DFT results

Formula  Space group  Case  Method  Remark  Highest optical phonon frequency at Γ [cm^-1]
ScTiCu4SiAl  P4/mmm  -  PET-OMAD-S (machine-learned potential)  without LO-TO splitting  316
Cu2In intermetallic  C2/c  -  DFT-r2SCAN  without LO-TO splitting  207
In4As3Sb  R3m  -  DFT-PBEsol  without LO-TO splitting  213
ZnB2O4  Cccm  -  DFT-HSE06  without LO-TO splitting  1273
In4NP3  P3m1  -  DFT-PBEsol  without LO-TO splitting  498
In2AsAlSb4  Pm  -  DFT-PBEsol  without LO-TO splitting  313
aluminum chloride AlCl3  R-3  at 1.5 gigapascals  DFT (LDA)  without LO-TO splitting  463
ordered Ti0.25Zr0.75Se0.25Te1.75  Pm  -  r2SCAN+D3(BJ)  without LO-TO splitting  249
tantalum titanium nickel germanide TaTiNi2Ge4  P4mm  at 10 gigapascals  DFT-HSE06  without LO-TO splitting  320
Ag4BC  P4/mmm  -  DFT-HSE06  without LO-TO splitting  302
Pt2CuAl  I4/mmm  -  DFT-PBEsol  without LO-TO splitting  289
NaFeS3  R-3  -  vdW-DF3-opt1  without LO-TO splitting  426
cesium rhodium fluoride CsRhF6  R-3  -  SevenNet-0 (machine-learned potential)  without LO-TO splitting  584
Zr4CO  P2/m  -  MACE-MPA-0 (machine-learned potential)  without LO-TO splitting  495
strontium tin silver nitride Sr2SnAgN  P4/mmm  -  PET-OMAD-S (machine-learned potential)  without LO-TO splitting  348
ordered Cd0.5Hg0.25Zn0.25S  P-4m2  -  DFT-PBEsol  without LO-TO splitting  298